Simulation summary

Task: estimate the r²SCAN result for Sc2Zn16Ge [R3m].
Answer: formation energy per atom -0.19 eV/atom

Task: estimate the r²SCAN result for ScIn2Sn [P4/mmm, no. 123].
Answer: formation energy per atom -0.34 eV/atom

Task: estimate the r²SCAN result for LiV2B6 [P6/mmm, no. 191].
Answer: formation energy per atom -0.59 eV/atom

Task: estimate the r²SCAN result for Zr2Be2Al [P4/mbm, no. 127].
Answer: formation energy per atom -0.37 eV/atom